According to r2SCAN+rVV10, MnTa2S6 [C2/m] (at 300 K) has a phonon thermal conductivity (κ_ph) of 16 W m⁻¹ K⁻¹, a phonon thermal conductivity of the isotopically pure crystal of 16 W m⁻¹ K⁻¹, a lattice thermal conductivity including grain-boundary scattering (100 nm grains) of 7.8 W m⁻¹ K⁻¹, a lattice thermal diffusivity of 8.4 mm²/s, an isochoric heat capacity per unit volume of 1.87 MJ/(m³ K) and a heat-capacity-weighted anharmonic linewidth (% of frequency) of 0.97.
At the r2SCAN level, D022 NbAl3 [I4/mmm] (at 600 K) shows a median free path of the heat carriers of 17 nm, a median phonon group velocity (heat-carrying modes) of 3.9 km/s and a τ_median of heat-conducting phonons of 4.6 ps.
According to r2SCAN, rhombohedral Ca3RhO6 [R-3] has an rms displacement of Ca along c at 298 K of 0.087 Å, a square root of the mean-square displacement (MSD) of Ca along an axis normal to c at 298 K of 0.078 Å, an rms displacement of Rh along c at 298 K of 0.066 Å, a square root of the mean-square displacement (MSD) of Rh along an axis normal to c at 298 K of 0.061 Å, an rms displacement of O along c at 298 K of 0.090 Å and a square root of the mean-square displacement (MSD) of O along an axis normal to c at 298 K of 0.084 Å.
According to r2SCAN, orthorhombic GeO2 [Pna21] (at 600 K) has a phonon frequency below which 50% of the heat is carried for a grain size of 100 nm of 73 1/cm and a phonon frequency below which 90% of the heat is carried for a grain size of 100 nm of 218 1/cm.